DFT results

Calculations on an isolated system of one neutral fluorine atom and one neutral xenon atom (lowest-energy state found, with respect to the isolated atoms) with scalar-relativistic PBE0 (remark: not checked against measurements) yield an interaction potential at an internuclear distance of 1.1 Å of 48.31 eV, an interaction potential at an internuclear distance of 1.2 Å of 29.32 eV, an interaction potential at an internuclear distance of 1.3 Å of 17.84 eV, an interaction potential at an internuclear distance of 1.4 Å of 10.86 eV, an interaction potential at an internuclear distance of 1.5 Å of 6.559 eV and an interaction potential at an internuclear distance of 1.6 Å of 3.869 eV.
Calculations on gaseous i-C3F7CN (name: heptafluoroisobutyronitrile) with ωB97M-V//ωB97X-D3(BJ) (remark: DFT may falsely share the charge between the ion's pieces) yield a change in the cation's energy on relaxing from the neutral's geometry (the cation is much stretched) of -0.87 eV.